Computed values

With optB88-vdW//r²SCAN+rVV10, we obtain for bis(ethylcyclopentadienyl)ruthenium adsorbed on a full inhibitor layer of 1,3-dimethylimidazol-2-ylidene (bound by IMe → C5H7N2* + ½ H2; 3.8 per nm²) on bare ruthenium(0001) (1.57 nm² surface unit cell) (remark: not checked against measurements) a molecular adsorption energy, E(surface + molecule) − E(surface) − E(molecule) of -0.83 eV.
With r²SCAN+rVV10, we obtain for bis(ethylbenzene)molybdenum adsorbed on a full inhibitor layer of acetic acid (bound by AcOH → C2H3O2* + ½ H2; 7.4 per nm²) on bare tungsten(110) (1.48 nm² surface unit cell) (remark: not checked against measurements) a molecular adsorption energy, E(surface + molecule) − E(surface) − E(molecule) of -0.76 eV.
Calculations on SnCl4 adsorbed on H-terminated Si(110) (one H per top-layer Si atom) (1.25 nm² surface unit cell) with ωB97M-V//r²SCAN+rVV10 (remark: not checked against measurements) yield a molecular adsorption energy, E(surface + molecule) − E(surface) − E(molecule) of -0.43 eV.
Calculations on dicarbonyl(cyclopentadienyl)cobalt adsorbed on SiOCH model surface of methylated a-SiO2 (2.8 Si-CH3/nm², 1.4 OH/nm²) (1.45 nm² surface unit cell) with HSE06-D3(BJ)//r²SCAN+rVV10 (remark: not checked against measurements; one patch of a glass that a learned potential made; the slab may have a lower form) yield a molecular adsorption energy, E(surface + molecule) − E(surface) − E(molecule) of -0.82 eV.
Calculations on bis(tert-butylimido)bis(dimethylamido)molybdenum adsorbed on a full inhibitor layer of ethanol (bound by EtOH + OH* → C2H5O* + H2O; 5.4 per nm²) on amorphous Al2O3 film surface with an areal OH density of 7.2/nm² (1.11 nm² surface unit cell) with HSE06-D3(BJ)//r²SCAN+rVV10 (remark: not checked against measurements; crowded by its periodic images; one patch of a glass that a learned potential made; the slab has a lower form) yield a molecular adsorption energy, E(surface + molecule) − E(surface) − E(molecule) of -0.88 eV.
Calculations on HfCl4 adsorbed on a full inhibitor layer of hexafluoroacetylacetone (enol) (bound by Hhfac + NH2* → C5HO2F6* + NH3; 1.7 per nm²), less one molecule per cell, on a-Si3N4 slab terminated by NH2 (4.3 nm⁻²) and NH (4.3 nm⁻²) (1.16 nm² surface unit cell) with rev-vdW-DF2//r²SCAN+rVV10 (remark: not checked against measurements; one patch of a glass that a learned potential made; the slab has a lower form) yield a molecular adsorption energy, E(surface + molecule) − E(surface) − E(molecule) of -1.54 eV.
Calculations on imidazole adsorbed on bare Cu(111) (0.88 nm² cell) with rev-vdW-DF2//r²SCAN+rVV10 (remark: this method missed its lab check on desorption) yield a molecular adsorption energy, E(surface + molecule) − E(surface) − E(molecule) of -0.83 eV.
With r²SCAN+rVV10, we obtain for HfCl4 adsorbed on a full inhibitor layer of aniline (bound by aniline → aniline*; 1.8 per nm²), less one molecule per cell, on bare platinum(111) (1.67 nm² surface unit cell) (remark: not checked against measurements) a molecular adsorption energy, E(surface + molecule) − E(surface) − E(molecule) of -2.69 eV.